DFT results

* Cl-terminated Si(001)-(2×1) under +1.5% in-plane strain, reaction H2(g) + Cl* → H* + HCl(g) (exchange with a surface group; the two bonds swap partners) at a surface Si atom, 2.44 nm² supercell: transition-state theory on HSE06-D3(BJ)//r2SCAN+rVV10 (remark: not checked against measurements) common logarithm of the barrier-crossing frequency per free site, in s⁻¹, from the gas at 1 Torr and 400 °C -10.1, common logarithm of the barrier-crossing frequency per free site, in s⁻¹, from the gas at 1 Torr and 600 °C -6.8, common logarithm of the barrier-crossing frequency per free site, in s⁻¹, from the gas at 1 Torr and 800 °C -4.7, common logarithm of the barrier-crossing frequency per free site, in s⁻¹, from the gas at 1 Torr and 1000 °C -3.3
* clean Si(001)-2×1 covered by a two-atomic-layer Ge overlayer, reaction SiH2Cl2(g) → SiHCl2* + H* (dissociative adsorption) at the two atoms of one dimer (bare Ge and bare Ge), 2.36 nm² supercell: transition-state theory on r2SCAN+rVV10 (remark: this method missed its lab check on barriers) common logarithm of the barrier-crossing frequency per free site, in s⁻¹, from the gas at 1 Torr and 400 °C -0.2, common logarithm of the barrier-crossing frequency per free site, in s⁻¹, from the gas at 1 Torr and 600 °C 0.2, common logarithm of the barrier-crossing frequency per free site, in s⁻¹, from the gas at 1 Torr and 800 °C 0.5, common logarithm of the barrier-crossing frequency per free site, in s⁻¹, from the gas at 1 Torr and 1000 °C 0.7, log10(k/s⁻¹) from the adsorbed state at 400 °C 7.5, log10(k/s⁻¹) from the adsorbed state at 600 °C 8.4
* otherwise H-covered Ge(110), reaction SiHCl3(g) → SiHCl2* + Cl* (dissociative adsorption) at two bonded surface atoms (bare Ge and bare Ge), 1.36 nm² cell: transition-state theory on r2SCAN+rVV10 (remark: this method missed its lab check on barriers) common logarithm of the barrier-crossing frequency per free site, in s⁻¹, from the gas at 1 Torr and 300 °C -0.7, common logarithm of the barrier-crossing frequency per free site, in s⁻¹, from the gas at 1 Torr and 400 °C -0.5, common logarithm of the barrier-crossing frequency per free site, in s⁻¹, from the gas at 1 Torr and 500 °C -0.3, log10(k/s⁻¹) from the adsorbed state at 300 °C 7.7, log10(k/s⁻¹) from the adsorbed state at 400 °C 8.2, log10(k/s⁻¹) from the adsorbed state at 500 °C 8.7
* β-Si3N4(0001) with 6.0 NH2 and 6.0 NH per nm², reaction N-SiH3* + NH2 → N-SiH2* + NH3 (hydrogen abstraction by a radical; following N-H* + SiH3(NiPr2) → N-SiH3* + HNiPr2; the grafted Si is bonded to one NH of the surface), 1.50 nm² cell: transition-state theory on HSE06-D3(BJ)//r2SCAN+rVV10 with a CCSD(T) cluster correction (remark: not checked against measurements) common logarithm of the reaction rate in s⁻¹ per open site under 1 Torr of reactant gas at 100 °C 1.8, common logarithm of the reaction rate in s⁻¹ per open site under 1 Torr of reactant gas at 200 °C 2.1, common logarithm of the reaction rate in s⁻¹ per open site under 1 Torr of reactant gas at 300 °C 2.4, common logarithm of the reaction rate in s⁻¹ per open site under 1 Torr of reactant gas at 400 °C 2.5
* OH-terminated α-cristobalite SiO2(101), 4.9 single SiOH/nm², reaction O-Hf(C5H5)2Cl* + H2O → O-Hf(C5H5)2(OH)* + HCl (co-reactant's ligand exchange; following O-H* + HfCp2Cl2 → O-Hf(C5H5)2Cl* + HCl; the grafted Hf is bonded to one O of the surface), 1.63 nm² supercell: transition-state theory on HSE06-D3(BJ)//r2SCAN+rVV10 (remark: r2SCAN+rVV10 missed its lab check on barriers; a higher saddle may lie on the way; the products lie above the transition state) common logarithm of the barrier-crossing frequency per free site, in s⁻¹, from the gas at 1 Torr and 100 °C -4.0, common logarithm of the barrier-crossing frequency per free site, in s⁻¹, from the gas at 1 Torr and 200 °C -2.8, common logarithm of the barrier-crossing frequency per free site, in s⁻¹, from the gas at 1 Torr and 300 °C -2.0, common logarithm of the barrier-crossing frequency per free site, in s⁻¹, from the gas at 1 Torr and 400 °C -1.5, log10(k/s⁻¹) from the adsorbed state at 100 °C -1.5, log10(k/s⁻¹) from the adsorbed state at 200 °C 1.5
* 4H-SiC(0001), with one OH on each top Si atom, etch step (*C)3Si(OH) + HF(g) → (*C)3SiF + H2O(g) (HF replacing OH), 0.98 nm² cell: transition-state theory on HSE06-D3(BJ)//r2SCAN+rVV10 (remark: r2SCAN+rVV10 missed its lab check on barriers; on the hexagonally stacked one of this polytype's two terraces) log10 of the elementary-step rate per free surface site in s⁻¹ from the gas at p = 1 Torr and T = 25 °C -19.1, log10 of the elementary-step rate per free surface site in s⁻¹ from the gas at p = 1 Torr and T = 250 °C -10.1, log10 of the elementary-step rate per free surface site in s⁻¹ from the gas at p = 1 Torr and T = 600 °C -5.3, log10(k/s⁻¹) for barrier crossing from the adsorbed state at 25 °C -16.2, log10(k/s⁻¹) for barrier crossing from the adsorbed state at 250 °C -4.0, log10(k/s⁻¹) for barrier crossing from the adsorbed state at 600 °C 2.4
* bare (-111) surface of monoclinic HfO2, etch step *Hf + *OH + HBr(g) → *Hf-Br + H2O(g) (HBr turning OH into H2O; once the site has reacted with 1 HBr), 1.31 nm² supercell: transition-state theory on RPBE//r2SCAN+rVV10 (remark: not checked against measurements; the products lie above the transition state) log10 of the gas-surface reaction rate per open site in s⁻¹ at 1 Torr and 600 °C, gas phase as the initial state 1.2
* bare (010) surface of α-MoO3, ligand transfer O* + NbF5 → O-NbF4* + F*, which hands F to a top Mo atom (originally bonded to 6 O), 1.29 nm² supercell: transition-state theory on r2SCAN+rVV10 (remark: not checked against measurements; a higher saddle may lie on the way; a lower path may exist; the slab may be too thin) log10 of the gas-surface reaction rate per open site in s⁻¹ at 1 Torr and 150 °C, gas phase as the initial state -3.6, log10 of the gas-surface reaction rate per open site in s⁻¹ at 1 Torr and 250 °C, gas phase as the initial state -2.9, log10 of the gas-surface reaction rate per open site in s⁻¹ at 1 Torr and 350 °C, gas phase as the initial state -2.5, log10(k/s⁻¹) from the adsorbed state at 150 °C 0.6, log10(k/s⁻¹) from the adsorbed state at 250 °C 2.7, log10(k/s⁻¹) from the adsorbed state at 350 °C 4.2
* (0001)-oriented α-Al2O3 with a hydroxylated surface, 15.3 bridge-bonded OH per nm², reaction O-H* + SiH2Cl2 → O-SiH2Cl* + HCl (first ligand exchange), 1.37 nm² supercell: transition-state theory on ωB97M-V//r2SCAN+rVV10 (remark: r2SCAN+rVV10 missed its lab check on barriers; the products lie above the transition state) common logarithm of the barrier-crossing frequency per free site, in s⁻¹, from the gas at 1 Torr and 100 °C 3.1, common logarithm of the barrier-crossing frequency per free site, in s⁻¹, from the gas at 1 Torr and 200 °C 2.5, common logarithm of the barrier-crossing frequency per free site, in s⁻¹, from the gas at 1 Torr and 300 °C 2.1, common logarithm of the barrier-crossing frequency per free site, in s⁻¹, from the gas at 1 Torr and 400 °C 1.9, log10(k/s⁻¹) from the adsorbed state at 100 °C 8.4, log10(k/s⁻¹) from the adsorbed state at 200 °C 9.2
* bare (001) surface of monoclinic WO3, ligand transfer O* + SOCl2 → O-SOCl* + Cl*, which hands Cl to a top W atom (originally bonded to 5 O), 1.08 nm² supercell: transition-state theory on rev-vdW-DF2//r2SCAN+rVV10 (remark: not checked against measurements) log10 of the gas-surface reaction rate per open site in s⁻¹ at 1 Torr and 150 °C, gas phase as the initial state -1.2, log10 of the gas-surface reaction rate per open site in s⁻¹ at 1 Torr and 250 °C, gas phase as the initial state -1.0, log10 of the gas-surface reaction rate per open site in s⁻¹ at 1 Torr and 350 °C, gas phase as the initial state -0.8, log10(k/s⁻¹) from the adsorbed state at 150 °C 3.9, log10(k/s⁻¹) from the adsorbed state at 250 °C 5.5, log10(k/s⁻¹) from the adsorbed state at 350 °C 6.6
* unmodified anatase TiO2(101), etch step *TiF2 + HF(g) → *TiF2-F + H (on 1 O) (HF splitting its H-F bond; once the site has reacted with 2 HF), 1.16 nm² supercell: transition-state theory on rev-vdW-DF2//r2SCAN+rVV10 (remark: not checked against measurements; a lower path may exist) log10 of the gas-surface reaction rate per open site in s⁻¹ at 1 Torr and 25 °C, gas phase as the initial state 3.7, log10 of the gas-surface reaction rate per open site in s⁻¹ at 1 Torr and 250 °C, gas phase as the initial state 3.1, log10 of the gas-surface reaction rate per open site in s⁻¹ at 1 Torr and 600 °C, gas phase as the initial state 2.9, log10(k/s⁻¹) from the adsorbed state at 25 °C 4.3, log10(k/s⁻¹) from the adsorbed state at 250 °C 7.8, log10(k/s⁻¹) from the adsorbed state at 600 °C 9.7